Calculated properties

With transition-state theory on r²SCAN+rVV10 (no better than guessing on published processes), we obtain for the initial uptake of HfI4 after the inhibitor butanal (100 Pa; a layer with a one-molecule gap in each cell wherever it stays) on Ru(0001) (clean) vs. a-SiO2 (4.1 OH nm⁻²) (at 10 Pa precursor) (remark: this method missed its lab check on sticking probabilities; first steps on ideal surfaces, not a film's selectivity; one patch of a glass that a learned potential made; the reference surface relaxed to a lower form; the slab has a lower form; this approach missed its lab check on selectivity; uptake on Ru(0001) may be too high) a log10(R_Ru(0001)/R_SiO2) for uptake at 150 °C of 0.0, a log10(R_Ru(0001)/R_SiO2) for uptake at 250 °C of 0.0 and a log10(R_Ru(0001)/R_SiO2) for uptake at 350 °C of 0.0.